DFT results

gas-phase ion-pair formation e⁻ + Si(O)Me2 → Si(O)Me⁻ + CH3⁺ + e⁻ by CCSD(T)//ωB97X-D3(BJ) (remark: not checked against measurements) => thermochemical onset at 0 K 11.48 eV